[r²SCAN] monoclinic ordered HgBeS₁.₅Te₀.₅ (Cm): theoretical density = 6.107 g/cm³, mean nearest-neighbour (NN) spacing = 2.236 Å, unit-cell edge length a = 13.26 Å, lattice parameter b = 3.936 Å, c-axis lattice parameter = 6.800 Å, angle between the a and c axes of the conventional cell = 99.92 degrees
[rev-vdW-DF2] WPt2Se4Te2 (Cm): theoretical density = 8.935 g/cm³, mean nearest-neighbour (NN) spacing = 2.549 Å, unit-cell edge length a = 19.05 Å, lattice parameter b = 3.649 Å, c-axis lattice parameter = 6.210 Å, angle between the a and c axes of the conventional cell = 99.74 degrees
[r²SCAN] tetragonal TiPt₄Al₃ (P4/mmm): theoretical density = 12.81 g/cm³, mean nearest-neighbour (NN) spacing = 2.658 Å, unit-cell edge length a = 6.484 Å, c-axis lattice parameter = 2.803 Å, ⟨d⟩ from the Pt site to its 8 NNs = 2.687 Å
[GGA-PBEsol] cubic Fe₃In (Fm3̄m) (remark: doubtful): theoretical density = 8.946 g/cm³
[r²SCAN] tetragonal Mg₂Pt₉Ru (P4/mmm): theoretical density = 17.51 g/cm³, mean nearest-neighbour (NN) spacing = 2.753 Å, unit-cell edge length a = 3.914 Å, c-axis lattice parameter = 11.79 Å, ⟨d⟩ from the Ru site to its 12 NNs = 2.754 Å
[r²SCAN] monoclinic Ca₃Cd₄In₂ (C2/m): theoretical density = 5.647 g/cm³, mean nearest-neighbour (NN) spacing = 3.015 Å, unit-cell edge length a = 11.30 Å, lattice parameter b = 4.952 Å, c-axis lattice parameter = 9.384 Å, angle between the a and c axes of the conventional cell = 116.4 degrees
[r²SCAN] trigonal ordered Zr₁.₅Ti₀.₅CPb (P3m1): theoretical density = 8.807 g/cm³, mean nearest-neighbour (NN) spacing = 2.477 Å, unit-cell edge length a = 3.362 Å, c-axis lattice parameter = 14.64 Å, ⟨d⟩ from the Pb site to its 12 NNs = 3.253 Å
[rev-vdW-DF2] monoclinic ZnTeSe₂ (C2/m): theoretical density = 6.077 g/cm³, unit-cell edge length a = 7.045 Å, lattice parameter b = 3.992 Å, c-axis lattice parameter = 7.606 Å, angle between the a and c axes of the conventional cell = 116.3 degrees
[r²SCAN] monoclinic PbSi₄O₉ (C2): theoretical density = 4.942 g/cm³, mean nearest-neighbour (NN) spacing = 1.692 Å, unit-cell edge length a = 7.053 Å, lattice parameter b = 11.11 Å, c-axis lattice parameter = 4.353 Å, angle between the a and c axes of the conventional cell = 114.1 degrees
[r²SCAN] rhombohedral CoAgSn₆ (R3̄): theoretical density = 7.519 g/cm³, mean nearest-neighbour (NN) spacing = 2.539 Å, unit-cell edge length a = 6.418 Å, c-axis lattice parameter = 16.33 Å, ⟨d⟩ from the Co site to its 6 NNs = 2.487 Å
[r²SCAN] tetragonal SrRu₂Ga₂ (I4/mmm): theoretical density = 7.433 g/cm³, mean nearest-neighbour (NN) spacing = 2.641 Å, unit-cell edge length a = 4.215 Å, c-axis lattice parameter = 10.80 Å, ⟨d⟩ from the Ga site to its 4 NNs = 2.479 Å
[r²SCAN] hexagonal Ru₉Co (P6̄m2): theoretical density = 12.07 g/cm³, mean nearest-neighbour (NN) spacing = 2.616 Å, unit-cell edge length a = 2.699 Å, c-axis lattice parameter = 21.12 Å, ⟨d⟩ from the Co site to its 12 NNs = 2.634 Å
[HSE] Mg4SnSiO8 (P3m1): theoretical density = 3.914 g/cm³, mean nearest-neighbour (NN) spacing = 1.854 Å, unit-cell edge length a = 6.031 Å, c-axis lattice parameter = 5.009 Å, mean first-shell distance ⟨R⟩ for the Mg site = 2.105 Å
[r²SCAN] trigonal ordered Zn₀.₂₅Cd₀.₇₅S₀.₈₇₅Se₀.₁₂₅ (P3m1): theoretical density = 4.724 g/cm³, mean nearest-neighbour (NN) spacing = 2.484 Å, unit-cell edge length a = 4.084 Å, c-axis lattice parameter = 26.98 Å, ⟨d⟩ from the Zn site to its 4 NNs = 2.432 Å
[HSE] rhombohedral CdPbSSe (R3m): theoretical density = 5.617 g/cm³, mean nearest-neighbour (NN) spacing = 2.700 Å, unit-cell edge length a = 4.293 Å, c-axis lattice parameter = 47.86 Å, ⟨d⟩ from the Pb site to its 4 NNs = 2.898 Å
[r²SCAN] Ti2Nb3Ni5 (P4/mmm): theoretical density = 8.030 g/cm³, mean nearest-neighbour (NN) spacing = 2.573 Å, unit-cell edge length a = 2.866 Å, c-axis lattice parameter = 16.82 Å, ⟨d⟩ from the Ni site to its 14 NNs = 2.807 Å
[r²SCAN+D3(BJ)] GaAlNBi (Pmn21): theoretical density = 6.723 g/cm³, mean nearest-neighbour (NN) spacing = 2.126 Å, unit-cell edge length a = 3.191 Å, lattice parameter b = 9.428 Å, c-axis lattice parameter = 5.249 Å, ⟨d⟩ from the Bi site to its 3 NNs = 2.829 Å
[r²SCAN] hexagonal YScCTe (P6₃mc): theoretical density = 5.578 g/cm³, mean nearest-neighbour (NN) spacing = 2.596 Å, unit-cell edge length a = 3.730 Å, c-axis lattice parameter = 13.52 Å, ⟨d⟩ from the Te site to its 6 NNs = 3.032 Å
[r²SCAN] tetragonal ZrNiGe₂ (P4/nmm): theoretical density = 7.588 g/cm³, mean nearest-neighbour (NN) spacing = 2.560 Å, unit-cell edge length a = 3.797 Å, c-axis lattice parameter = 8.963 Å, ⟨d⟩ from the Ni site to its 8 NNs = 2.524 Å
[GGA-PBEsol] cubic aluminum fluoride: theoretical density = 2.969 g/cm³, mean nearest-neighbour (NN) spacing = 1.804 Å, unit-cell edge length a = 3.608 Å, ⟨d⟩ from the Al site to its 6 NNs = 1.804 Å [experimental value: AlF3 (R-3c): density = 3.07 g/cm³ (288 to 298 K)]
[GGA-PBEsol] Cr3Si-type V₃Ni: theoretical density = 7.119 g/cm³, mean nearest-neighbour (NN) spacing = 2.379 Å, unit-cell edge length a = 4.621 Å, ⟨d⟩ from the Ni site to its 12 NNs = 2.583 Å [experimental value: a = 4.708 Å (A15)]
[r²SCAN] La5Sc3Sb8 (R-3m): theoretical density = 5.927 g/cm³, mean nearest-neighbour (NN) spacing = 3.105 Å, unit-cell edge length a = 8.956 Å, c-axis lattice parameter = 21.82 Å, ⟨d⟩ from the Sc site to its 6 NNs = 3.048 Å
[r²SCAN] Ti₃GaC₂ MAX phase: theoretical density = 5.249 g/cm³, mean nearest-neighbour (NN) spacing = 2.223 Å, unit-cell edge length a = 3.082 Å, c-axis lattice parameter = 18.26 Å, mean first-shell distance ⟨R⟩ for the Ti site = 2.139 Å
[r²SCAN] monoclinic Rb₂YBiS₄ (P2/m): theoretical density = 4.403 g/cm³, mean nearest-neighbour (NN) spacing = 2.925 Å, unit-cell edge length a = 7.158 Å, lattice parameter b = 4.108 Å, c-axis lattice parameter = 8.012 Å, angle between the a and c axes of the conventional cell = 107.1 degrees
[r²SCAN+rVV10] Sc2CuGeO5 (P3m1): theoretical density = 4.762 g/cm³, mean nearest-neighbour (NN) spacing = 2.101 Å, unit-cell edge length a = 3.207 Å, c-axis lattice parameter = 11.98 Å, ⟨d⟩ from the Cu site to its 6 NNs = 2.208 Å
[r²SCAN] orthorhombic Pt₃SnSb₂ (Cmcm): theoretical density = 12.71 g/cm³, mean nearest-neighbour (NN) spacing = 2.756 Å, unit-cell edge length a = 12.52 Å, lattice parameter b = 7.191 Å, c-axis lattice parameter = 5.502 Å, ⟨d⟩ from the Sn site to its 6 NNs = 2.777 Å
[rVV10] triclinic C₃I₆ (P1̄): theoretical density = 4.801 g/cm³, mean nearest-neighbour (NN) spacing = 1.945 Å, unit-cell edge length a = 8.086 Å, lattice parameter b = 8.499 Å, c-axis lattice parameter = 8.695 Å, mean first-shell distance ⟨R⟩ for the I site = 2.218 Å
[r²SCAN+rVV10] La4Se3 (R-3m): theoretical density = 6.050 g/cm³, mean nearest-neighbour (NN) spacing = 3.021 Å, unit-cell edge length a = 4.241 Å, c-axis lattice parameter = 41.89 Å, mean first-shell distance ⟨R⟩ for the La site = 3.031 Å
[GGA-PBEsol] AgFe2GaTe4 (P1) (remark: not the ground state): theoretical density = 6.034 g/cm³, mean nearest-neighbour (NN) spacing = 2.575 Å, unit-cell edge length a = 7.370 Å, lattice parameter b = 7.406 Å, c-axis lattice parameter = 8.541 Å
[r²SCAN] orthorhombic ordered Hf₀.₅Zr₀.₅Ta₀.₅Nb₀.₅Sn (Aem2): theoretical density = 10.28 g/cm³, mean nearest-neighbour (NN) spacing = 2.894 Å, unit-cell edge length a = 5.738 Å, lattice parameter b = 5.733 Å, c-axis lattice parameter = 15.34 Å
[HSE] CaSiH6 (R-3): theoretical density = 1.622 g/cm³, mean nearest-neighbour (NN) spacing = 1.666 Å, unit-cell edge length a = 4.562 Å, c-axis lattice parameter = 12.64 Å, mean first-shell distance ⟨R⟩ for the H site = 1.585 Å
[GGA-PBEsol] hexagonal SrAl₂ (P6/mmm): theoretical density = 3.052 g/cm³, mean nearest-neighbour (NN) spacing = 2.911 Å, unit-cell edge length a = 4.632 Å, ⟨d⟩ from the Al site to its 3 NNs = 2.674 Å [experimental value: SrAl2 (orthorhombic, Imma): density = 3.12 g/cm³]